{"formula": "gaseous CBrI2", "case": "name: bromodiiodomethyl radical", "xc": "PBE0-D3(BJ)//ωB97X-D3(BJ)", "adiabatic IP [eV]": 7.58}
{"formula": "AlN (wurtzite), In content 8.33% of all cation sites, In in alternate (0001) layers only", "case": "no applied stress or strain, modeled with an Al44In4N48 cell", "xc": "r2SCAN+rVV10", "V per cation [Å3]": 21.48, "ratio of the c to the a lattice parameter": 1.606, "mean internal coordinate u": 0.3809}
{"formula": "hydrolysis of the B–F bond in [B(OH)2F–F]⁻ by H2O in aqueous solution", "case": "3 further explicit waters, in pure water, dissociative path", "xc": "r2SCAN-D4/SMD//B3LYP-D4", "remark": "this method missed its lab check; the change with temperature is unreliable", "per-bond log10 TST rate (rate in s⁻¹) in water alone at T = 80 °C": 4.8, "per-bond log10 TST rate (rate in s⁻¹) in water alone at T = 160 °C": 4.8}
{"formula": "gas-phase reaction Hf(NMe2)4 + H2O → Hf(NMe2)3(OH) + HNMe2", "xc": "CCSD(T)//PBE0-D3(BJ)", "remark": "not checked against measurements", "enthalpy of reaction at 298 K [kJ mol⁻¹]": -59.3}